Computed values

NbTa3CN3 (P3m1, no. 156)
functional: PET-OMat-S (machine-learned potential)
incompressibility: 321 GPa

Ti4ZrC4 (I4/m, no. 87)
functional: r2SCAN
minimum optical phonon frequency ω_min at the Γ point (imaginary modes negative): 184.9 cm-1

BiSeO (I4/mmm)
functional: PET-OMAD-S (machine-learned potential)
second-order elastic constant C44: 6.93 GPa
ν_VRH: 0.377

InGaNSb (Pmn2_1, no. 31)
functional: PET-OMat-S (machine-learned potential)
formation energy per atom: 0.07 eV/atom

ScMnRuSi2 (I-4m2, no. 119)
functional: LDA
remark: doubtful: it includes the strain energy of another functional's geometry
enthalpy of mixing ΔH_mix from the I4/mmm end members ScMn2Si2 and ScRu2Si2: 27.22 meV/atom

RhPd (P-6m2)
functional: r2SCAN
remark: doubtful: a missing or small moment may come from starting with too little spin, or none
cell volume per atom: 14.4 Å³/atom

SnN2 (Pa-3)
functional: PBEsol
minimum optical phonon frequency ω_min at the Γ point (imaginary modes negative): 144.9 cm-1
average lattice thermal conductivity at 300 K: 51.04 W/(m·K)
average lattice thermal conductivity of the isotopically pure crystal at 300 K: 57.96 W/(m·K)

B3N2As (I-4m2, no. 119), -2.4% uniaxial strain along [001]
functional: HSE06
calculated minimum vertical band gap: 2.036 eV

Zr4GeSi (I422, no. 97)
functional: r2SCAN
DOS within ~0.4 eV of EF: 0.521 states/eV per atom
highest phonon frequency at q = 0 for the cell used in the calculation: 322.2 cm-1

CsRb2AgF4 (Imm2)
functional: PET-MAD-S 1.6 (machine-learned potential)
formation energy per atom: -2.42 eV/atom

Sc3As2S (Immm), -3% biaxial strain in the (100) plane
functional: LDA
remark: doubtful: the average over energy may be far from the value at the Fermi level itself, and can even change the other way
DOS within ~0.2 eV of EF: 0.286 states/eV per atom

Ca4NBiTe (Cmcm, no. 63)
functional: r2SCAN+rVV10
cell volume per atom: 26.2 Å³/atom